initially bare CoSi2(111), ending in a Si-Co-Si trilayer, after adsorbing 12.8 Br per nm², 1.10 nm² cell | r2SCAN+rVV10 (remark: a rebuilt layer, which a real surface needn't reach; from a provisional projection) | initial mean ICOHP of intact Si–Co backbonds, surface Si later bonded to 1 added Br -2.43 eV | final-state average ICOHP of the unbroken back bonds to Co of surface Si atoms having 1 added Br neighbours -1.76 eV